CsNa2CuS2 (space group I4mm, #107), neutral sulfur-site vacancy (site 2 of 2), 30 atoms per supercell | r2SCAN | calculated largest gap near EF 2.006 eV | calculated HOMO-LUMO gap 2.006 eV
RbGeO6I (space group P312, #149), neutral rubidium self-interstitial, 27 atoms per supercell | r2SCAN+rVV10 | calculated largest gap near EF 3.099 eV | calculated HOMO-LUMO gap 0.000 eV
Al2PAs (space group R3), Zn substituting for Al (site 3 of 4), 1 in 16 | r2SCAN+rVV10 | calculated largest gap near EF 1.037 eV | calculated HOMO-LUMO gap 0.000 eV
2H-SnS2 (space group P-3m1) | r2SCAN+rVV10 | calculated largest gap near EF 1.729 eV | calculated HOMO-LUMO gap 1.729 eV [experimental value: band gap 2.2 eV (2H, indirect)]